First-principles data

interstitial H in amorphous In-Ga-Zn oxide (In:Ga:Zn = 5:1:3), mean over sites; HSE06 (relaxed in HSE06) (remark: a learned potential made the glass; probably too shallow; leaves out levels buried in the valence band, so may be too shallow); filled Kohn-Sham level of H relative to the conduction band minimum (charge -1) -1.67 eV
sandwich of non-crystalline SiO2 between tungsten (110) slabs enriched in oxygen by 1.8 atoms per nm², Si atom (bonded to 4 O at 1.60 to 1.62 Å; 4.6 Å into the amorphous SiO2 from the electrode's outer plane) in a stack; r²SCAN ΔSCF (remark: atoms' shifts narrowly missed their lab check; one small model of the interface; the stack has a lower, rebuilt form; the shift's zero is unsure by a few tenths of an eV; the frozen core made Si's shifts 12% too large in test molecules); core-level Si 2p binding-energy shift (relative to the mean line 3 to 5.5 Å from the metal in the amorphous SiO2) 0.09 eV
BuSH adsorbed on bare anatase TiO2(101), coverage 0.86 per nm², intact; RPBE-D3//r²SCAN+rVV10 (remark: not checked against measurements); adsorption energy (negative if bound) -1.06 eV
amorphous Al2O3 with 7.2×10¹⁴ OH/cm², reaction [C5H7O2]* + Mo(NtBu)2(NMe2)2 → NMe2* + [C5H7O2]Mo(NtBu)2(NMe2) (Mo(NtBu)2(NMe2)2 = bis(tert-butylimido)bis(dimethylamido)molybdenum) at a full inhibitor layer of acetylacetone (enol) (bound by Hacac + OH* → C5H7O2* + H2O; 3.6 per nm²), 1.11 nm² cell; rev-vdW-DF2//r²SCAN+rVV10 (remark: not checked against measurements; a lower path may exist; crowded by its periodic images; from a constrained structure, not a true saddle; one patch of a glass that a learned potential made; the slab has a lower form); activation barrier (from the adsorbed state) 6.42 eV
bare Mo(110), reaction MoO2(acac)2 → C10H13MoO6* + H* (by C-H scission; MoO2(acac)2 = bis(acetylacetonato)dioxomolybdenum) at a full inhibitor layer of butanethiol (bound by BuSH → C4H9S* + ½ H2; 5.9 per nm²), 1.54 nm² cell, gas at 10 Pa; transition-state theory on rev-vdW-DF2//r²SCAN+rVV10 (remark: not checked against measurements; from a constrained structure, not a true saddle; the final products' energy is unknown; the inhibitors move aside, over an unknown barrier; with estimated vibrations); log10 of the net rate per site in s⁻¹, ignoring competing reactions (150 °C) -56.9; log10 of the net rate per site in s⁻¹, ignoring competing reactions (250 °C) -47.0; log10 of the net rate per site in s⁻¹, ignoring competing reactions (350 °C) -40.3
alpha-quartz SiO2, substitutional Ir on the Si site (IrSi), in its lowest form at each charge; DD-r²SCAN (remark: the supercell may bias an open shell's anisotropy; not checked against measurements); lowest principal value of the elastic dipole (positive if it expands the crystal) (charge 0) 0.2 eV; middle principal value of the elastic dipole (positive if it expands the crystal) (charge 0) 7.3 eV; highest principal value of the elastic dipole (positive if it expands the crystal) (charge 0) 17.5 eV
Al solute at the (10-12)[1-210] STGB in hcp Ru, substituting for Ru, 1.46 solute atoms per nm²; r²SCAN + Landauer transport (remark: this method missed its lab check on pure metals' clean boundaries; may not be converged); specific resistance added to the clean boundary's 0.016 fΩ m²; specific resistance 0.561 fΩ m²; mean electron reflection probability 49.4 %; Landauer conductance per area 0.8816 ×10¹⁵ S/m²
the third intermediate in the aqueous cleavage of the Si-N bond of SiH(NH2)2-NHSiH3 (a cluster model of hydrogen-rich nitride or polysilazane) by water (helped by H3PO4), 3 further explicit waters, etchant at 1 mol/L, associative path; at this point: adduct; B3LYP-D4/C-PCM; Si-N distance (bond to the leaving group) 1.801 Å
the reaction SiHF3* → SiF3* + H* on Si-terminated C54-TiSi2(111); optB88-vdW//rev-vdW-DF2 (remark: the same calculation in rev-vdW-DF2 missed its lab check; DFT didn't follow the whole path); energy of the transition state relative to the gas-phase reactant 0.06 eV
bare W(110), reaction Hf(NMe2)4 → Hf(NMe2)3* + NMe2* (Hf(NMe2)4 = tetrakis(dimethylamido)hafnium) at a full inhibitor layer of butyl(dimethylamino)dimethylsilane (bound by SiMe2(nBu)(NMe2) → SiC8H20N* + ½ H2; 2.0 per nm²), less one molecule per cell,, 1.48 nm² cell; r²SCAN+rVV10 (remark: not checked against measurements); reaction energy (from the separated reactants to the adsorbed products) -1.67 eV
hydrogen interstitial defect in amorphous In-Ga-Zn oxide of metal composition In:Ga:Zn = 1:4:1, mean over sites; HSE06 (relaxed in HSE06) + transition-state theory with r²SCAN prefactors (remark: a learned potential made the glass; not checked against measurements; in r2SCAN it would probably ionise first at some sites; a larger cell would probably lower r2SCAN's barrier at some sites); log10 of the lowest-barrier hop's rate per second (charge -1, from H on metal to a hydroxyl, at 100 °C) -2.0; log10 of the lowest-barrier hop's rate per second (charge -1, from H on metal to a hydroxyl, at 250 °C) 2.4; log10 of the lowest-barrier hop's rate per second (charge -1, from H on metal to a hydroxyl, at 400 °C) 4.9
unsupported (010) nanosheet comprising 6 cationic layers of m-ZrO2 (P21/c), with 1 × (O replaced by 2 F) on each face per 27 Å² cell; r²SCAN+rVV10 (remark: not checked against measurements); mean cation Bader charge in cation layer 1 (counted from the surface, mean of both faces) 2.69 e; mean cation Bader charge in cation layer 2 (counted from the surface, mean of both faces) 2.67 e; mean cation Bader charge in cation layer 3 (counted from the surface, mean of both faces) 2.67 e
gas-phase reaction BH2(NEt2) → BH + HNEt2; transition-state theory on ωB97M(2)//PBE0-D3(BJ) (remark: not checked against measurements; the saddle lies below the separated products; the program warned about an electronic state); log10 of the high-pressure rate constant in s⁻¹ (200 °C) -38.3; log10 of the high-pressure rate constant in s⁻¹ (300 °C) -28.5; log10 of the high-pressure rate constant in s⁻¹ (400 °C) -21.6
InGaZnO4 (amorphous, low density, 5.24 g/cm³), Zn atom (neighbours O at 1.86, 1.92 and 1.93 Å; nearest metal Zn at 3.06 Å), defect-free, quenched sample 1; LAK ΔSCF on r²SCAN geometries (remark: not checked against measurements; a learned potential made the glass); core-level Zn 2p binding-energy shift (relative to its element's mean in the defect-free film) 0.62 eV
short-circuited HfN(111)/AlN(0001)/HfN(111) capacitor with a wurtzite film and Hf-terminated electrodes, 8 cation planes thick, rock-salt HfN strained to fit the film, abrupt single-domain model; LDA on r²SCAN+rVV10 geometries (remark: not checked against measurements); out-of-plane electric field in the film (negative if it opposes the polarization) 8.8 MV/cm
clean Cu(111) surface versus an a-SiO2 surface with 4.1 OH groups per nm², initial uptake of HfCl4 after the inhibitor methanesulfonic acid (100 Pa; a full layer wherever it stays), precursor at 10 Pa; transition-state theory on optB88-vdW//r²SCAN+rVV10 (no better than guessing on published processes) (remark: r2SCAN+rVV10 missed its lab check on sticking probabilities; first steps on ideal surfaces, not a film's selectivity; one patch of a glass that a learned potential made; the limits are for a further step that takes 1 s or no time; the slab has a lower form; this approach missed its lab check on selectivity; uptake on Cu(111) is rough; uptake on SiO2 may be too low); lower limit of log10 of the uptake rate on Cu(111) over that on SiO2 (150 °C) 0.0; lower limit of log10 of the uptake rate on Cu(111) over that on SiO2 (250 °C) 6.3; upper limit of log10 of the uptake rate on Cu(111) over that on SiO2 (150 °C) 9.1; upper limit of log10 of the uptake rate on Cu(111) over that on SiO2 (250 °C) 8.3
O vacancy near the interface of a SiO2 layer on top of Si3N4, 0.2 Å into the amorphous SiO2 from interface 2, at a site bonded to 2 Si; HISS (remark: one site in one model; a metastable level in HSE06; the defect moves or rebonds away from this site; the same calculation in HSE06 missed its lab check); transition level above valence band of amorphous Si3N4 (+2/+1) 0.89 eV; transition level above valence band of amorphous Si3N4 (+1/0) 0.37 eV
bare Cu(111), reaction [C4H9O3P]H* + RuO4 → [C4H9O3P]RuO3(OH)* at a full inhibitor layer of butylphosphonic acid (bound by BuPO3H2 → PC4H10O3* + ½ H2; 5.4 per nm²), less one molecule per cell,, 1.48 nm² cell, gas at 10 Pa; transition-state theory on r²SCAN+rVV10 (remark: not checked against measurements; from a constrained structure, not a true saddle; its electronic state is in doubt; the rate leaves out the wait in a deeper state, so may be far too fast; the reference layer relaxed to a lower form; the top may be a constrained point on the way into the layer; with estimated vibrations); log10 of the reverse rate constant in s⁻¹ (250 °C) -7.4; log10 of the reaction probability per collision (250 °C) -1.1
(2×1) reconstruction of clean Si(001), band of the antisymmetric Ge-H stretch of GeH2 bonded to Ge and Si (one mode per cell) at the reacting site after the step Ge2H6(g) → Ge2H5* + H* (at neighbouring atoms of two dimers in one row (bare Si and bare Si)), 2.4 nm² cell; rev-vdW-DF2 (remark: the product may have lower forms); mean length of the stretching bonds 1.541 Å
perovskite cell of 8 SrTiO3 units with 4 of its strontium atoms replaced by calcium, one quasi-random cell, (110) film at +2% biaxial strain, space group P1, pseudocubic axes a ≤ b, single domain at 0 K and fixed strain; r²SCAN+rVV10 with PBEsol's Born charges and ε∞ (remark: this method missed its lab check; the perovskite cell's tilts and polarity may come from its cation order; for one orientation of the dopants; the cell is polar, so this may be a frozen ferroelectric's response; r2SCAN+rVV10 missed a lab check of how strain shifts anatase's soft mode; omits the quantum motion that keeps real SrTiO3 non-polar); polarization induced by 1 MV/cm (normal to the film, in the softer sense) 11.46 μC/cm²; energy density stored at 1 MV/cm (normal to the film, in the softer sense) 6.31 J/cm³
F adatom on GaN(0001) with 3/4 of the top-layer Ga atoms capped by NH2 and 1/4 by NH3, coverage 0.95 per nm², reacted: HF (with H from the surface, unbound); ωB97M-V//r²SCAN+rVV10 (remark: not checked against measurements; the slab has an unscreened polarization field; other products may be lower); reactive adsorption energy from the gas (negative if exothermic) -1.84 eV
bare Rh(111) slab, surface Rh atom (bonded to 9 Rh, and to N of the adsorbate; 0.2 Å above the adsorbate-free surface's top heavy atom; one of 2 alike) beside intact adsorbed Sn(NMe2)4, coverage 1.01 per nm²; RPBE ΔSCF on r²SCAN+rVV10 geometries (remark: its lab check passed, but had no case like this; partly dissociated, with a bond stretched by over 18%; at best metastable, as a reacted form is lower); core-level Rh 3d5/2 binding energy (from the Fermi level, calibrated to one measured line) 307.20 eV; core-level Rh 3d5/2 binding-energy shift (relative to the substrate's own line) -0.02 eV
(10-10) face of beta-Si3N4, initially unpassivated, after 0.8 N per square nanometer are each substituted with 3 F, 1.32 nm² cell; r²SCAN+rVV10 (remark: a rebuilt layer, which a real surface needn't reach); number of broken back bonds in the cell 2
wurtzite AlN co-doped with Zn (16.7% of cation sites) and Si (16.7% of cation sites), stress-free, one quasi-random Al32Zn8Si8N48 cell, uniform polarization reversal through the layered hexagonal structure; PBEsol (remark: not checked against measurements); switching barrier 291.3 meV per formula unit; energy of the reversed state relative to the start, with the dopants left in place 0.2 meV per formula unit; spontaneous polarization (half the charge switched along c) 137.4 μC/cm²